Calculated properties

We ran LAK on r2SCAN geometries on an O atom (bonded to 2 Ga and 1 Zn; 3.72 Å from the defect) at interstitial H (charge -1; as a hydroxyl; nearest metals Ga at 2.5 Å, In at 2.6 Å, Zn at 2.8 Å, Zn at 2.9 Å and In at 3.1 Å) in amorphous InGaZnO4 (remark: such values missed their lab check; a learned potential made the glass; it may ionize in a larger cell; metals trap two of the electrons, and in HSE06 such forms are almost never as stable as charge +1) and found that its nuclear quadrupole coupling constant C_Q of ¹⁷O is 4.30 MHz.